Calculated properties

- amorphous InGaZnO₄ (a-InGaZnO₄), Ga atom (bonded to 5 O; 1.98 Å from the defect) at an O vacancy (charge +2; the missing O was bonded to 1 In, 1 Ga and 2 Zn; nearest metals Ga at 2.0 Å, Zn at 2.1 Å, Zn at 2.2 Å, In at 2.4 Å and Ga at 3.5 Å): HSE06 on r2SCAN geometries (remark: such values missed their lab check; a learned potential made the glass) ⁷¹Ga QCC (C_Q) -11.7 MHz